DFT (PBEsol) gives C1 Ge1 Si1 Sn1 (#8) a DOS within ~0.4 eV of EF of 0.073 states/eV per atom.
r2SCAN meta-GGA predicts that Gd substituting for La in La2AuIn8 (P4/mmm) (1 in 8) has a DOS within ~0.4 eV of EF of 0.412 states/eV per atom, a spin polarisation near the Fermi level of -0.83 %, a total spin moment per cell of 7.03 μB and a maximum local spin moment of 7.221 μB.
r2SCAN meta-GGA predicts that Cd substituting for Al (7-fold site) in LaAl3Ge2 (P63/mmc) (1 in 18) has a DOS within ~0.4 eV of EF of 0.417 states/eV per atom.
HSE06 hybrid DFT predicts that a neutral zirconium vacancy (V_Zr) (site 3 of 3) in S3 Zr2 (#12) (30-atom cell) has a DOS within ~0.4 eV of EF of 0.281 states/eV per atom.
DFT (PBEsol) predicts that C2 Ge5 Sn3 (#44) has a DOS within ~0.4 eV of EF of 0.220 states/eV per atom.
r2SCAN meta-GGA gives Ti2TaRu4Al (P4/mmm) a DOS within ~0.4 eV of EF of 0.166 states/eV per atom.
r2SCAN meta-GGA predicts that silicon substituting for gallium (Si_Ga) (site 1 of 2) in Fe1 Ga2 Mn1 Ru4 (#123) (1 in 8) has a DOS within ~0.4 eV of EF of 0.607 states/eV per atom, a total spin moment per cell of 22.39 μB and a maximum local spin moment of 3.174 μB.
r2SCAN meta-GGA predicts that a neutral indium vacancy (V_In) (next to 3 In and 2 Zn) in Ba1 In6 Zn1 (#123) (32-atom cell) has a DOS within ~0.4 eV of EF of 0.307 states/eV per atom.